{"formula": "Si(100)-(2×1) with two H atoms per dimer, one at each end", "case": "Zr atom (in Cl3Zr; bonded to 3 Cl, and to Si of the surface) of the adsorbed product of the step Si-H* + ZrCl4 → Si-ZrCl3* + HCl, adsorption density 0.85 nm⁻²", "xc": "r2SCAN ΔSCF on r2SCAN+rVV10 geometries", "remark": "not checked against measurements; the product may have lower forms; less sure for a transition metal in a compound", "initial-state part of the Zr 3d5/2 shift (relative to Zr bonded to 4 Cl in gaseous ZrCl4) [eV]": -0.64}
{"formula": "hydroxylated hexagonal La2O3(0001), with 10.0 OH per nm²", "case": "Zr atom (in C9H17N2Zr; bonded to 2 N and 5 C, and to 2 O of the surface) of the adsorbed product of the step O-H* + ZrCp(NMe2)3 → O-Zr(C5H5)(NMe2)2* + HNMe2, coverage 0.83 per nm²", "xc": "r2SCAN ΔSCF on r2SCAN+rVV10 geometries", "remark": "not checked against measurements; one of several forms of this termination; the surface is metastable, as it has a lower form; the product may have lower forms; less sure for a transition metal in a compound", "initial-state part of the Zr 3d5/2 shift (relative to Zr bonded to 3 N and 5 C in gaseous ZrCp(NMe2)3) [eV]": -0.24}